DFT results

[r²SCAN+rVV10] orthorhombic O8Pb5Ti [Cccm]: heat of formation = -1.7 eV atom⁻¹
[r²SCAN+rVV10] triclinic AsCuF5 [P-1]: magnetic moment per atom = 0.0 Bohr magnetons per atom